Calculated properties

A Mg dopant on a Ti site neighboring a F dopant on an O site (MgTi–FO) in rutile TiO2 (P42/mnm) (q = 0, S = 1/2, approximately C1 symmetry) was studied in HSE06 (remark: this charge is never the stable one), where its total net spin on fluorine atoms equals 0.00 electrons, its total net spin on magnesium atoms equals 0.00 electrons, its total net spin on oxygen atoms equals 1.06 electrons and its total net spin on titanium atoms equals -0.06 electrons.
Within HSE06, a La dopant on a Hf site neighboring a F dopant on an O site (LaHf–FO) in ferroelectric orthorhombic HfO2 (S = 1/2 center of charge +1 and roughly C1 symmetry, on the O site coordinated by 3 Hf at 2.10 Å on average) (remark: a lower, rearranged state exists; the electron may be partly the host's own) is found to have a total net spin on fluorine atoms of 0.00 electrons, a total net spin on hafnium atoms of -0.02 electrons, a total net spin on lanthanum atoms of 0.03 electrons and a total net spin on oxygen atoms of 0.99 electrons.